Computed values

PBE+D3(BJ) predicts that 1T-HfSe2 (at 4 GPa) has an a of 3.642 angstrom, a cell length c of 5.801 angstrom, a density ρ of 8.386 g/cm3, an average nearest-neighbour interatomic distance of 2.642 angstrom, a shortest Se–neighbor distance in the first coordination shell of 2.642 angstrom and a longest Se–neighbour distance in the first coordination sphere of 2.642 angstrom. Experimentally, HfSe2 (P-3m1) at ambient pressure has a density of 7.46 g/cm³. Experimentally, HfSe2 (octahedral coordination, P-3m1) at ambient pressure has a = 3.748, c = 6.159 Å.